Computed values

Crystal & Symmetry & System & Functional & Remark & Result \\
\hline
alpha-quartz SiO2 & P3221 & vacancy of Si next to interstitial H, net spin 0 μB at charge -1 and 1 μB at charge -2 & HISS & a lower electronic state was found; one charge is never the lowest (negative U); one vibration describes it poorly; from an extrapolated curve; such values missed their lab check & Huang-Rhys parameter for charge state -2, from the relaxed geometry of charge state -1 170 \\
a shorted capacitor of polar (Pca21) Hf0.5Zr0.5O2 (001) between Mo(110) electrodes & - & 8 cation planes thick, ordered alloy, bcc Mo strained to fit the film, abrupt single-domain model, polarization counted from cubic fluorite, with Nb in place of the metal of the electrode's first plane at its top interface, polarized away from the top interface, planes counted from the interface that the polarization points away from & r²SCAN+rVV10 & not checked against measurements & local density of states at the Fermi energy in cation plane 7 0.0094 per eV per cation; local density of states at the Fermi energy in cation plane 8 0.18 per eV per cation \\
a-In–Ga–Zn–O with cation ratio In:Ga:Zn = 3:2:1 & - & Ga atom (bonded to 5 O; 3.15 Å from the defect) at interstitial H (charge +1; as a hydroxyl; nearest metals Ga at 2.4 Å, In at 2.6 Å, Ga at 2.7 Å, Ga at 3.1 Å and Ga at 3.2 Å) & r²SCAN & such values missed their lab check; a learned potential made the glass; includes a lasting rearrangement of the glass; the sign means little, as η is near 1 & C_Q (e²qQ/h) of ⁷¹Ga -4.9 MHz; asymmetry parameter η of the electric field gradient tensor 0.97 \\
gaseous InCl(NH2)2 & - & name: diamidochloroindium & G0W0@ωB97X-D3(BJ)//ωB97X-D3(BJ) & not checked against measurements & binding energy of occupied level 8, counted from the highest, with levels of like energy grouped 16.4 eV; binding energy of occupied level 9, counted from the highest, with levels of like energy grouped 23.7 eV; binding energy of occupied level 10, counted from the highest, with levels of like energy grouped 24.5 eV; binding energy of occupied level 11, counted from the highest, with levels of like energy grouped 25.1 eV; binding energy of occupied level 12, counted from the highest, with levels of like energy grouped 25.3 eV; binding energy of occupied level 13, counted from the highest, with levels of like energy grouped 26.7 eV \\
loss of H⁺ from [Hg(HSO4)(H2O)5]⁺ to give [Hg(SO4)(H2O)5] in water & - & ligand, in any protonation state: sulfate & PBE0-D3(BJ)/SMD//B3LYP-D4 with no outer waters and a literature proton hydration energy & the same calculation in ωB97M-V/SMD missed its lab check; the method's mean absolute error on like measurements is 4.1 log units & negative base-10 logarithm of the acid dissociation constant at 25 °C -0.8 \\
Mg3CdTe4 & P-43m & Ta on Cd's site, an ordered alloy & DD-RSH-CAM & - & zero-phonon line for hole capture in charge state 0 2.41 eV; Franck-Condon shift d_FC for capture of a hole by a center of charge 0 0.26 eV; mean phonon energy ħω for hole capture at q = 0 27 meV; Huang–Rhys factor (lower bound) for hole capture in the 0 charge state 9.6; crossing-point barrier for nonradiative multiphonon hole capture by the center in charge state 0 4.51 eV; peak emission energy E_em for hole capture at charge 0 (if radiative) 2.15 eV \\
reaction Cu(P(CH3)3)(acac)* → Cu(acac)* + P(CH3)3* on Al-terminated θ-CuAl2(001) precovered with 2.7 CH3CH(CH2)CH3 per nm² & - & 1.83 nm² cell, acac: acetylacetonate & rev-vdW-DF2 & this method missed its lab check on clean surfaces' barriers; the saddle has no imaginary mode on a rigid slab; the surface itself rearranges; the search may have missed a lower arrangement of the layer; further bonds break past the saddle & transition-state level on the energy profile, with the gas-phase reactant as zero -2.73 eV \\
otherwise H-terminated Si(111) & - & band of the bend of SiH bonded to two Cl and Si (2 modes per cell) at the reacting site after the step SiHCl3(g) → SiHCl2* + Cl* (at two neighbouring top atoms (bare Si and bare Si)), in-plane cell area of 1.2 nm² & GGA-PBEsol & not checked against measurements; the product may have lower forms & IR band intensity per simulation cell (electric field along the surface normal) 49 km/mol \\
reaction Ir(MeCp)(cod)* → Ir(cyclo[CCH2CH2CHCHCH2CH2CH])(MeCp)* + H* on Ir(211) precovered with 5.5 H per nm² & - & 1.82 nm² cell, cod: 1,5-cyclooctadiene & harmonic transition-state theory on RPBE//rev-vdW-DF2 & an adsorbate's ring lies on the surface, and has nearly left its metal; the barrier may be far too high, as the path may not begin at the reactant's lowest pose; may be too fast, as any rise to the separated fragments isn't counted; the reactant is unbound in this method, so this means little & decadic logarithm of the forward rate coefficient in s⁻¹ at 200 °C 3.9; decadic logarithm of the forward rate coefficient in s⁻¹ at 300 °C 5.4; decadic logarithm of the forward rate coefficient in s⁻¹ at 400 °C 6.5 \\
missing oxygen atom near the interface of o-HfO2(100) on a-SiO2 & - & at a depth of 0.7 Å in orthorhombic HfO2, measured from interface 1 & TASK & one site in one model; a lower state of another sort isn't counted; the same calculation in HSE06 missed its lab check & CTL (+2/+1) relative to the o-HfO2 VBM 3.93 eV \\
third reaction intermediate for HF2⁻-induced rupture of the Si-N bond in a SiF3-NHSiH3 cluster representing silicon nitride, in aqueous solution & - & 2 further explicit waters, etchant at 1 mol/L, associative path; at this point: adduct & ωB97M-V/SMD//B3LYP-D4 & - & Wiberg bond index of the Si–N bond to the leaving group 0.42; intrinsic atomic orbital (IAO) charge on the Si center 1.97 e; q_IAO(leaving N) -0.94 e; Si-O Wiberg bond order (new bond) 0.50 \\
ordered Hf0.5Zr0.5O2 & Pc & point defect Ag_Hf, net spin moment: 0 μB for charge -1, 1 μB for charge -2 & DD-r²SCAN & such values missed their lab check & photon energy of vertical emission on electron capture at charge -1, if radiative 3.14 eV; vertical defect-to-conduction-band transition energy, initial charge -2 5.33 eV \\
interstitial-type O defect near the boundary of non-crystalline HfO2 on non-crystalline Al2O3 & - & site 3.2 Å deep on the a-HfO2 side of interface 2, coordination 1 Al + 1 Hf + 1 O for q = +2, 1 Al + 2 Hf for q = -2 & HSE & one site in one model; this method missed its lab check & thermodynamic transition level ε(+1/0) relative to the valence band maximum of amorphous HfO2 1.25 eV; CTL (+1/0) depth below the a-HfO2 CBM 4.31 eV; thermodynamic transition level ε(+1/0) relative to the valence band maximum of amorphous Al2O3 0.99 eV; CTL (+1/0) depth below the a-Al2O3 CBM 4.45 eV \\
reaction SiH3Cl* → SiH2Cl* + H* on Si-terminated PtSi(011) (axes b < a < c) precovered with 5.1 F per nm² & - & in-plane cell area 1.58 nm² & rev-vdW-DF2 & this method missed its lab check on clean surfaces' barriers; it binds differently on the clean surface; the top lies below the separated reactants or products & change in transition-state energy from the clean surface, with both energies relative to the gas 0.09 eV \\
2H-aluminum nitride & - & point defect Pd_Al, charge -1, spin 1, about Cs symmetry, nucleus: Al with 4 N at 1.89 to 1.91 Å, 4.94 Å from the atom with the most spin & PBEsol on HSE06 geometries & - & ²⁷Al C_Q 1.34 MHz; N↑ − N↓ in the atom's Voronoi cell 0.006 electrons \\
*CH2CCH2 → *CH2CCH + *H on the Hf/N-terminated HfN(100) facet & - & - & rev-vdW-DF2 & this method missed its lab check & transition-state energy relative to the adsorbed reactant 1.15 eV; transition-state level on the energy profile, with the gas-phase reactant as zero -0.84 eV \\